Simulation summary

| Formula | Symmetry | Method | Result |
|---|---|---|---|
| AgHg3Cl8 | P-1 | r²SCAN+rVV10 | conduction-band effective mass at 10° from [1−10] 10 m_0; conduction-band effective mass at 6° from [110] 17 m_0 |
| Cu2AsO5 | Cmcm | DFT (r2SCAN) | electron effective mass me* along the b direction 1.6 m_0; electron effective mass along the a axis 5.2 m_0; electron effective mass me* along the c direction 5.4 m_0 |
| PbCd3Cl8 | R-3m | r²SCAN+rVV10 | effective mass of electrons in the (001) plane 0.44 m_0; electron effective mass me* along the c direction 0.54 m_0 |
| CsNpTe2 | P63/mmc | r²SCAN+rVV10 | effective mass of electrons in the (001) plane 0.39 m_0; electron effective mass me* along the c direction 0.64 m_0 |